According to a mean-field microkinetic model on optB88-vdW//rev-vdW-DF2 (worse than guessing on published processes), the MoO2I2/N2H4 thermal ALD process for Mo on Mo(321) (doses: 10 Pa for 2 s then 100 Pa for 10 s, with 5 s purges) (remark: this model missed its lab check; every site acts as a step edge in the model; saturation is unsure, as dense layers rebuild the surface; no growth of Mo, with solid MoN favoured; that may be false, as this functional puts deposition too far uphill; not yet steady) has a net Mo GPC at 200 °C of 0.015 atoms/nm².